DFT results

| Compound | Symmetry | Theory | Result |
|---|---|---|---|
| SnCa₂O₄ | #55 | ensemble Monte Carlo (on r2SCAN's valleys corrected by HSE06) | drop in electron drift velocity from its peak to its value at twice the peak field 25 %; peak electron drift velocity 2.21 10⁷ cm/s; electric field to reach 90% of the maximum electron drift velocity 440 kV/cm; electron mobility parallel to the electric field (Monte Carlo) 160 cm²/(V s); electron peak-velocity field 590 kV/cm; average energy per electron in an electric field of 300 kV/cm 0.092 eV |
| ZrGeSi | C2/c | DFT-r2SCAN | line resistivity at 8 nm linewidth and 300 K (square cross-section, r2SCAN) 26.4 uOhm cm |